- a-InGaZnO4 at a low density of 5.24 g/cm³, O atom (bonded to 1 In and 2 Ga; 3.45 Å from the defect) at an O vacancy (charge 0; the missing O was bonded to 1 In and 2 Zn; nearest metals Zn at 1.6 Å, In at 1.8 Å, Zn at 2.1 Å, Zn at 3.8 Å and In at 4.0 Å): r²SCAN (remark: such values missed their lab check; a learned potential made the glass) quadrupole coupling C_Q of ¹⁷O -5.27 MHz, field-gradient asymmetry η 0.39
- wurtzite AlN with a nitrogen vacancy at a 180° domain wall on the (10-10) plane, zigzag IDB* wall, defect charge q = +3, A_wall = 93 Å² per defect, flat-wall switching path: r2SCAN+rVV10 (remark: not checked against measurements; uncorrected for its images' field, which can attract the wall) barrier for the wall to step through the defect (easier direction) 2.114 eV, barrier for the wall to step through the defect (harder direction) 3.167 eV, highest overall climb for the wall to pass the defect (easier direction) 3.668 eV, highest overall climb for the wall to pass the defect (harder direction) 3.855 eV